Computed values

Task: estimate the HSE06 result for N on O's site in Zn3BeO4 (Pmn21) (site 4b at 0.22 0.68 0.6).
Answer: (-/0) level relative to the valence band maximum 1.66 eV and (-/0) level's depth below the conduction band minimum 1.82 eV

Task: estimate the r²SCAN with HSE06 band edges result for a vanadium dopant on an Y site in YBi(PO4)2 (I-4m2) (remark: further charges may be stable).
Answer: (4-/-) level relative to the valence band maximum 5.54 eV and (4-/-) level's depth below the conduction band minimum 0.70 eV

Task: estimate the HSE06 result for antisite As on the Ga sublattice in CuAu-I ordered In0.5Ga0.5As.
Answer: (+/2+) level relative to the valence band maximum 0.25 eV, (+/2+) level's depth below the conduction band minimum 0.46 eV, (0/+) level relative to the valence band maximum 0.58 eV and (0/+) level's depth below the conduction band minimum 0.13 eV

Q: What does HSE06 give for antisite Sc on the In sublattice in ScInSe2 (R3m) (remark: further charges may be stable)?
A: The (0/+) level relative to the valence band maximum is 0.24 eV and the (0/+) level's depth below the conduction band minimum is 0.15 eV.

Q: What does HSE06 give for the W interstitial in galena (PbS) (Fm-3m)?
A: The (4+/5+) level relative to the valence band maximum is 0.04 eV, the (4+/5+) level's depth below the conduction band minimum is 0.77 eV, the (3+/4+) level relative to the valence band maximum is 0.74 eV and the (3+/4+) level's depth below the conduction band minimum is 0.07 eV.

Task: estimate the DD-RSH-CAM result for the Se vacancy in BiAsSe3 (P21/m) (site 2e at 0.58 0.25 0.37) (remark: further charges may be stable; By its imaginary polar vibration the perfect crystal would distort at 0 K, and these numbers are for the undistorted form).
Answer: (0/2+) level relative to the valence band maximum 0.51 eV and (0/2+) level's depth below the conduction band minimum 0.14 eV

Task: estimate the HSE06 result for the Ti vacancy in CaHfTi2O7 (P-1) (site 2i at 0.08 0.48 0.25).
Answer: (0/+) level relative to the valence band maximum 1.61 eV, (0/+) level's depth below the conduction band minimum 3.02 eV, (-/0) level relative to the valence band maximum 1.84 eV and (-/0) level's depth below the conduction band minimum 2.79 eV

Q: What does r²SCAN with HSE06 band edges give for a Nb dopant on a Hf site in NASICON-type NaHf2(AsO4)3?
A: The (-/+) level relative to the valence band maximum is 3.80 eV, the (-/+) level's depth below the conduction band minimum is 2.39 eV, the (3-/-) level relative to the valence band maximum is 4.53 eV and the (3-/-) level's depth below the conduction band minimum is 1.66 eV.

Task: estimate the HSE06 result for antisite Sn on the Cu sublattice in černýite (Cu2CdSnS4) (remark: further charges may be stable).
Answer: (2+/3+) level relative to the valence band maximum 0.04 eV, (2+/3+) level's depth below the conduction band minimum 1.16 eV, (+/2+) level relative to the valence band maximum 0.11 eV, (+/2+) level's depth below the conduction band minimum 1.10 eV, (0/+) level relative to the valence band maximum 1.20 eV and (0/+) level's depth below the conduction band minimum 0.01 eV

Q: What does r²SCAN+rVV10 with HSE06 band edges give for the Be self-interstitial in ZnBeTe2 (Pmn21)?
A: The (+/2+) level relative to the valence band maximum is 0.56 eV, the (+/2+) level's depth below the conduction band minimum is 2.01 eV, the (0/+) level relative to the valence band maximum is 0.92 eV, the (0/+) level's depth below the conduction band minimum is 1.65 eV and the (2-/0) level's depth below the conduction band minimum is 0.33 eV.

Task: estimate the HSE06 result for the Al vacancy in Hf2Pd2AlSb (I-42d).
Answer: (2+/3+) level relative to the valence band maximum 0.07 eV, (2+/3+) level's depth below the conduction band minimum 0.61 eV, (+/2+) level relative to the valence band maximum 0.22 eV, (+/2+) level's depth below the conduction band minimum 0.47 eV, (0/+) level relative to the valence band maximum 0.31 eV and (0/+) level's depth below the conduction band minimum 0.38 eV

Q: What does HSE06 give for Se on P's site in Cu4SiP8 (I41/a) (site 16f at 0.09 0.14 0.37)?
A: The (0/+) level relative to the valence band maximum is 1.34 eV, the (0/+) level's depth below the conduction band minimum is 0.58 eV, the (-/0) level relative to the valence band maximum is 1.44 eV and the (-/0) level's depth below the conduction band minimum is 0.48 eV.

Task: estimate the r²SCAN+rVV10 with HSE06 band edges result for the S vacancy in ScPSe3S (P-1) (remark: further charges may be stable).
Answer: (+/2+) level relative to the valence band maximum 0.19 eV, (+/2+) level's depth below the conduction band minimum 1.81 eV, (0/+) level relative to the valence band maximum 0.41 eV and (0/+) level's depth below the conduction band minimum 1.60 eV

Q: What does HSE06 give for a C dopant on a P site in Ca4GeP4 (P42/nmc)?
A: The (2+/3+) level relative to the valence band maximum is 0.04 eV, the (2+/3+) level's depth below the conduction band minimum is 0.77 eV, the (+/2+) level relative to the valence band maximum is 0.17 eV, the (+/2+) level's depth below the conduction band minimum is 0.63 eV, the (0/+) level relative to the valence band maximum is 0.27 eV and the (0/+) level's depth below the conduction band minimum is 0.54 eV.

Q: What does HSE06 give for Nb on Hf's site in CsAgHfTe3 (P21/m)?
A: The (-/0) level relative to the valence band maximum is 0.63 eV and the (-/0) level's depth below the conduction band minimum is 0.14 eV.

Task: estimate the DD-RSH-CAM result for the Ti self-interstitial in ordered Zr0.5Ti0.5O2 (P2/c) (remark: further charges may be stable).
Answer: (0/2+) level relative to the valence band maximum 4.91 eV and (0/2+) level's depth below the conduction band minimum 0.72 eV